low-density a-InGaZnO4 (ρ = 5.24 g/cm³), Zn atom (bonded to 4 O; 2.45 Å from the defect) at interstitial H (charge -1; as a hydroxyl; nearest metals Ga at 2.4 Å, Zn at 2.5 Å, Zn at 2.5 Å, In at 2.6 Å and In at 3.1 Å) by LAK on r2SCAN geometries (remark: such values missed their lab check; a learned potential made the glass; metals trap two of the electrons, and in HSE06 such forms are almost never as stable as charge +1; includes a lasting rearrangement of the glass) -> quadrupole coupling C_Q of ⁶⁷Zn 28.2 MHz
amorphous In-Zn oxide (In:Zn = 1:3), Zn atom (neighbours O at 1.97, 2.02 and 2.07 Å; H at 1.66 Å; nearest metal Zn at 2.60 Å; 1.66 Å from the defect) at interstitial H (charge -1; as H on metal; nearest metals Zn at 1.7 Å, Zn at 1.7 Å, Zn at 2.9 Å, In at 2.9 Å and Zn at 3.1 Å) by LAK on r2SCAN geometries (remark: such values missed their lab check; a learned potential made the glass; usually not the lowest form at this charge) -> quadrupole coupling C_Q of ⁶⁷Zn 16.6 MHz, field-gradient asymmetry η 0.50